DFT results

Within DFT-r2SCAN, AgInF$_4$ (P2$_1$/c, #14) is found to have a wavenumber of the most intense infrared band of 503 cm^-1, an IR intensity of the most intense mode of 217 km/mol, a total intensity of the IR-active modes of 1203 km/mol and a highest LO frequency of the IR-active modes of 555 cm^-1.

Within r2SCAN and HSE06, AgCuF$_6$ (R$\bar{3}$, #148) is found to have a wavenumber of the most intense infrared band of 514 cm^-1, an IR intensity of the most intense mode of 1879 km/mol, a total intensity of the IR-active modes of 3511 km/mol and a highest LO frequency of the IR-active modes of 611 cm^-1.

Within PBEsol+U, 9R-BaRuO$_3$ (R$\bar{3}$m, #166) is found to have a wavenumber of the most intense infrared band of 537 cm^-1, an IR intensity of the most intense mode of 2900 km/mol, a total intensity of the IR-active modes of 11749 km/mol and a highest LO frequency of the IR-active modes of 726 cm^-1.

Within DFT-r2SCAN, LaGaOS2 (Pca21) is found to have a wavenumber of the most intense infrared band of 277 cm^-1, an IR intensity of the most intense mode of 696 km/mol, a total intensity of the IR-active modes of 3178 km/mol and a highest LO frequency of the IR-active modes of 522 cm^-1.

AgCuFe$_2$O$_4$ (P$\bar{6}$m2, #187) was studied in r2SCAN+U and HSE06, where its wavenumber of the most intense infrared band equals 337 cm^-1, its IR intensity of the most intense mode equals 3980 km/mol, its total intensity of the IR-active modes equals 5492 km/mol and its highest LO frequency of the IR-active modes equals 714 cm^-1.

BaNdGaO$_4$ (P2$_1$2$_1$2$_1$, #19) was studied in DFT-r2SCAN, where its wavenumber of the most intense infrared band equals 305 cm^-1, its IR intensity of the most intense mode equals 435 km/mol, its total intensity of the IR-active modes equals 5114 km/mol and its highest LO frequency of the IR-active modes equals 709 cm^-1.

Within r2SCAN+rVV10 and r2SCAN, AgBi$_5$S$_8$ (F$\bar{4}$3m, #216) is found to have a wavenumber of the most intense infrared band of 219 cm^-1, an IR intensity of the most intense mode of 4489 km/mol, a total intensity of the IR-active modes of 7973 km/mol and a highest LO frequency of the IR-active modes of 278 cm^-1.

Within DFT-r2SCAN, monoclinic BiScO$_3$ is found to have a wavenumber of the most intense infrared band of 285 cm^-1, an IR intensity of the most intense mode of 734 km/mol, a total intensity of the IR-active modes of 5538 km/mol and a highest LO frequency of the IR-active modes of 643 cm^-1.

Within r2SCAN+rVV10 and r2SCAN, Cs$_3$OCl (Pnma, #62) is found to have a wavenumber of the most intense infrared band of 155 cm^-1, an IR intensity of the most intense mode of 455 km/mol, a total intensity of the IR-active modes of 1448 km/mol and a highest LO frequency of the IR-active modes of 325 cm^-1.

MgZnS$_2$ (Cm, #8) was studied in DFT-r2SCAN, where its wavenumber of the most intense infrared band equals 345 cm^-1, its IR intensity of the most intense mode equals 216 km/mol, its total intensity of the IR-active modes equals 1322 km/mol and its highest LO frequency of the IR-active modes equals 418 cm^-1.

Ho2MgSe4 (Fd-3m) was studied in r2SCAN+rVV10 and r2SCAN, where its wavenumber of the most intense infrared band equals 130 cm^-1, its IR intensity of the most intense mode equals 1007 km/mol, its total intensity of the IR-active modes equals 2061 km/mol and its highest LO frequency of the IR-active modes equals 288 cm^-1.

La$_3$Ga$_3$Al$_2$SnO$_{14}$ (P321, #150) was studied in DFT-r2SCAN, where its wavenumber of the most intense infrared band equals 548 cm^-1, its IR intensity of the most intense mode equals 1654 km/mol, its total intensity of the IR-active modes equals 16317 km/mol and its highest LO frequency of the IR-active modes equals 840 cm^-1.

PtCrSbO$_6$ (P4$_2$nm, #102) was studied in r2SCAN+U and PBEsol+U, where its wavenumber of the most intense infrared band equals 578 cm^-1, its IR intensity of the most intense mode equals 2090 km/mol, its total intensity of the IR-active modes equals 6579 km/mol and its highest LO frequency of the IR-active modes equals 788 cm^-1.

Within r2SCAN+rVV10 and r2SCAN, BaSeS$_3$ (Pnma, #62) is found to have a wavenumber of the most intense infrared band of 352 cm^-1, an IR intensity of the most intense mode of 326 km/mol, a total intensity of the IR-active modes of 1186 km/mol and a highest LO frequency of the IR-active modes of 388 cm^-1.

NiMnO2F2 (P2/c) was studied in r2SCAN+U and HSE06, where its wavenumber of the most intense infrared band equals 563 cm^-1, its IR intensity of the most intense mode equals 1419 km/mol, its total intensity of the IR-active modes equals 3190 km/mol and its highest LO frequency of the IR-active modes equals 749 cm^-1.

Ga$_2$TeS$_2$ (I4$_1$md, #109) was studied in r2SCAN+rVV10 and r2SCAN, where its wavenumber of the most intense infrared band equals 271 cm^-1, its IR intensity of the most intense mode equals 681 km/mol, its total intensity of the IR-active modes equals 1239 km/mol and its highest LO frequency of the IR-active modes equals 374 cm^-1.

MgAl$_2$GeN$_4$ (I$\bar{4}$2m, #121) was studied in DFT-r2SCAN, where its wavenumber of the most intense infrared band equals 647 cm^-1, its IR intensity of the most intense mode equals 4241 km/mol, its total intensity of the IR-active modes equals 7636 km/mol and its highest LO frequency of the IR-active modes equals 856 cm^-1.

Within r2SCAN+U and HSE06, FeAlO(PO$_4$) (P2$_1$/c, #14) is found to have a wavenumber of the most intense infrared band of 1099 cm^-1, an IR intensity of the most intense mode of 902 km/mol, a total intensity of the IR-active modes of 5550 km/mol and a highest LO frequency of the IR-active modes of 1221 cm^-1.

Within r2SCAN+rVV10 and r2SCAN, Ba$_2$CuO$_2$I (P2$_1$/m, #11) is found to have a wavenumber of the most intense infrared band of 305 cm^-1, an IR intensity of the most intense mode of 285 km/mol, a total intensity of the IR-active modes of 1952 km/mol and a highest LO frequency of the IR-active modes of 668 cm^-1.

Ba$_2$CaWO$_6$ (C2/m, #12) was studied in DFT-r2SCAN, where its wavenumber of the most intense infrared band equals 255 cm^-1, its IR intensity of the most intense mode equals 1405 km/mol, its total intensity of the IR-active modes equals 10433 km/mol and its highest LO frequency of the IR-active modes equals 720 cm^-1.

Fe4O3F5 (Cmcm) was studied in r2SCAN+U and HSE06, where its wavenumber of the most intense infrared band equals 558 cm^-1, its IR intensity of the most intense mode equals 2069 km/mol, its total intensity of the IR-active modes equals 8265 km/mol and its highest LO frequency of the IR-active modes equals 766 cm^-1.

Within r2SCAN+rVV10 and r2SCAN, GeSbF$_5$ (P1, #1) is found to have a wavenumber of the most intense infrared band of 506 cm^-1, an IR intensity of the most intense mode of 505 km/mol, a total intensity of the IR-active modes of 2643 km/mol and a highest LO frequency of the IR-active modes of 613 cm^-1.

Ga$_7$AlSb$_8$ (F$\bar{4}$3m, #216) was studied in r2SCAN+rVV10 and r2SCAN, where its wavenumber of the most intense infrared band equals 224 cm^-1, its IR intensity of the most intense mode equals 1301 km/mol, its total intensity of the IR-active modes equals 1729 km/mol and its highest LO frequency of the IR-active modes equals 324 cm^-1.

CaSnO2S (P4mm) was studied in DFT-r2SCAN, where its wavenumber of the most intense infrared band equals 334 cm^-1, its IR intensity of the most intense mode equals 1177 km/mol, its total intensity of the IR-active modes equals 3317 km/mol and its highest LO frequency of the IR-active modes equals 680 cm^-1.